DFT results

r²SCAN run on Mg4Bi2AsPO12 (Amm2, no. 38), 6 GPa (remark: without LO-TO splitting) finished: highest zone-center phonon = 1138 cm-1
PBEsol run on CdMnCr4Se8 (F-43m) (remark: without LO-TO splitting) finished: highest zone-center phonon = 294 cm-1
r²SCAN run on Ba2ZnNAs (P21/m, no. 11) (remark: without LO-TO splitting) finished: highest zone-center phonon = 548 cm-1
MACE-MPA-0 (machine-learned potential) run on LiBSe2 (I-42d, no. 122) (remark: without LO-TO splitting) finished: highest zone-center phonon = 572 cm-1
PET-OMAD-S (machine-learned potential) run on Ti3MgC (Pm-3m, no. 221) (remark: without LO-TO splitting) finished: highest zone-center phonon = 641 cm-1
MACE-MPA-0 (machine-learned potential) run on NaFeO6Cl (P312, no. 149) (remark: doubtful: it relaxed to a cell whose proportions differ from the given one's by over 8%; without LO-TO splitting) finished: highest zone-center phonon = 645 cm-1
rVV10 run on Sb3InSe2S2Te2 (Cm), on the lattice of Sb3GaSe2S2Te2 (remark: without LO-TO splitting) finished: highest zone-center phonon = 238 cm-1
MACE-MPA-0 (machine-learned potential) run on Ge5SnS5Te (P3m1, no. 156) (remark: doubtful: it relaxed to a cell whose proportions differ from the given one's by over 8%; without LO-TO splitting) finished: highest zone-center phonon = 289 cm-1
r²SCAN run on AlPTeSe3 (P1) (remark: without LO-TO splitting) finished: highest zone-center phonon = 415 cm-1
PET-OMAD-S (machine-learned potential) run on Ta9Sn2Pb (C2/m, no. 12), (100)-plane biaxial strain: -2.4% (remark: without LO-TO splitting) finished: highest zone-center phonon = 225 cm-1
MACE-MPA-0 (machine-learned potential) run on CrMo3Ru2 (R-3m, no. 166) (remark: without LO-TO splitting) finished: highest zone-center phonon = 232 cm-1
LDA run on KCuS (P-6m2, no. 187) (remark: without LO-TO splitting) finished: highest zone-center phonon = 287 cm-1
PET-MAD-S 1.6 (machine-learned potential) run on cubic NbC, uniaxially strained by +2.25% along [111] (remark: without LO-TO splitting) finished: highest zone-center phonon = 422 cm-1 [observed: unstrained NbC (Fm-3m): zone-centre TO phonon = 17 THz (zone-centre optical mode, TO and LO not distinguished)]
r²SCAN run on CaHP (Pnma) (remark: without LO-TO splitting) finished: highest zone-center phonon = 2250 cm-1
PBEsol run on HfNbCSb (P63mc) (remark: without LO-TO splitting) finished: highest zone-center phonon = 598 cm-1
r²SCAN run on Ag2HgSiS2Se2 (C2, no. 5) (remark: without LO-TO splitting) finished: highest zone-center phonon = 503 cm-1
PBEsol run on PbNi2Sn2O7 (I4/mmm, no. 139), cell parameters taken from BaNi2Sn2O7 (remark: without LO-TO splitting) finished: highest zone-center phonon = 746 cm-1
r²SCAN+D3(BJ)-ATM run on Fr2K2OBr2 (I4/mmm, no. 139) (remark: without LO-TO splitting) finished: highest zone-center phonon = 245 cm-1
MACE-MPA-0 (machine-learned potential) run on RbK2TeH (P4/mmm, no. 123) (remark: without LO-TO splitting) finished: highest zone-center phonon = 780 cm-1
PBEsol run on CaInSiH (P3m1, no. 156) (remark: without LO-TO splitting) finished: highest zone-center phonon = 1113 cm-1
HISS run on CsBrCl2 (R-3m, no. 166) (remark: without LO-TO splitting) finished: highest zone-center phonon = 290 cm-1
r²SCAN run on BaCdGa (P63/mmc), on the lattice of BaCdSn (remark: without LO-TO splitting) finished: highest zone-center phonon = 117 cm-1
PBEsol run on Na2SrPbBr6 (R3, no. 146) (remark: without LO-TO splitting) finished: highest zone-center phonon = 153 cm-1
r²SCAN run on NiGaO3 (P63/mmc, no. 194), (11-20)-plane biaxial strain: -1% (remark: without LO-TO splitting) finished: highest zone-center phonon = 734 cm-1
PBEsol run on ScCu2GaO4 (P-3m1, no. 164), 12 GPa (remark: without LO-TO splitting) finished: highest zone-center phonon = 806 cm-1
HSE06 run on LiPt2Au9 (P-3m1, no. 164) (remark: without LO-TO splitting) finished: highest zone-center phonon = 274 cm-1
PBEsol run on In3Al2PAs4 (R3m, no. 160) (remark: without LO-TO splitting) finished: highest zone-center phonon = 362 cm-1
PET-OMAD-S (machine-learned potential) run on Cu2ZrP2 (P-3m1, no. 164), cell parameters taken from Cu2ZrAs2 (remark: without LO-TO splitting) finished: highest zone-center phonon = 303 cm-1
r²SCAN run on ε-Au3In, (001) biaxial strain, ε_∥ = +1.5%, ε_⊥ = 0 (remark: without LO-TO splitting) finished: highest zone-center phonon = 139 cm-1
HSE06 run on Ti2N2O (I4/mmm, no. 139) (remark: without LO-TO splitting) finished: highest zone-center phonon = 783 cm-1
LDA run on GaPbO3 (P-31m) (remark: without LO-TO splitting) finished: highest zone-center phonon = 658 cm-1
SevenNet-0 (machine-learned potential) run on KTiF5 (Immm, no. 71) (remark: without LO-TO splitting) finished: highest zone-center phonon = 618 cm-1